DFT results

We ran optB88-vdW on Sr2Ca2La4In7Sn (Cm) (close pair) (remark: doubtful: it includes the strain energy of another functional's geometry) and found that its pair association energy (negative favors association) is 0.059 eV.